DFT results

crystal  symmetry  functional  mean bond length at the Cd site for 14-fold coordination [Å]
orthorhombic CdLa3Mg2  Amm2, no. 38  DFT (r2SCAN)  3.623